According to r2SCAN, the (11-20) surface of Ti3CrN4 in R-3m (7.4 Å film) (remark: doubtful) has a work function Φ of 3.58 eV.
At the rVV10 level, the neutral Se_S defect (next to 3 Ta) in HfTaS₂Se₂ in P3m1, #156 (24-atom host supercell, chemical potentials taken from the elemental phases) shows an E_form of 0.54 eV.
According to PBEsol, Zr₃Mo₂ in I4/mmm, #139 (remark: doubtful: it relaxed to a cell whose proportions differ from the given one's by over 8%) has a density of states within about 0.4 eV of the Fermi energy of 1.424 states/eV per atom.
At the PBEsol+D3(BJ) level, P substituting for C in BaCF in C2/m (1 in 8) (remark: doubtful: it includes the strain energy of another functional's geometry) shows a substitutional energy of 0.70 eV.